DFT results

Q: What does r2SCAN+SOC + a Boltzmann size-effect model give for D022 Al3Hf in No. 139 (TiAl3 prototype, tI8, grain-boundary-free, fully diffuse surfaces, orientationally averaged) (remark: not checked against measurements; its bulk resistivity comes from a calculation that missed its lab check)?
A: The film resistivity ρ at t = 5 nm, T = 295 K is 23.3 μΩ·cm, the film resistivity ρ at t = 10 nm, T = 295 K is 16.7 μΩ·cm, the film resistivity ρ at t = 20 nm, T = 295 K is 13.1 μΩ·cm and the film resistivity ρ at t = 50 nm, T = 295 K is 10.8 μΩ·cm.

Q: What does PBEsol ΔSCF on HSE06 geometries give for a C atom (bonded to 1 C at 1.29 Å and 3 Si at 1.95 to 2.04 Å; bonded to the added C; 3.4 Å into the 4H-SiC from the interface at the C face (000-1) of 4H-SiC) at interstitial C (charge +2; 2.3 Å into the 4H-SiC from the interface at the C face (000-1) of 4H-SiC) in a stack of SiO2 on the polar planes of SiC (4H polytype) (remark: atoms' shifts narrowly missed their lab check; one small model of the interface; a final state kept from drawing electrons into an empty level)?
A: The C 1s binding energy shift with respect to the average in the interior of defect-free 4H-SiC is 2.70 eV, the C 1s binding energy shift due to initial-state effects, relative to the line averaged over the 4H-SiC interior before the defect is introduced is 2.73 eV and the core-hole screening component of the carbon 1s XPS shift from the mean peak position inside the 4H-SiC without the defect is -0.03 eV.

Task: estimate the RPBE//r2SCAN+rVV10 result for the etch step *RuO + *F → RuOF(g) (the Ru is an adatom, and takes F from the terrace) on Ru(0001) with 4.0 F per nm² on its terrace (1.01 nm² cell) (remark: not checked against measurements; a structure isn't fully relaxed; its electronic state is in doubt; the open-shell product is less sure).
Answer: E_des of the gaseous product 3.13 eV and desorption energy of the gaseous product from its lowest adsorbed form found 3.76 eV

Q: What does PBE0-D3(BJ)//ωB97X-D3(BJ) give for gaseous Fe(CO)(NO) (name: carbonyl(nitrosyl)iron) (remark: not checked against measurements; a ground state's spin is unsure)?
A: The adiabatic ionisation energy is 7.27 eV.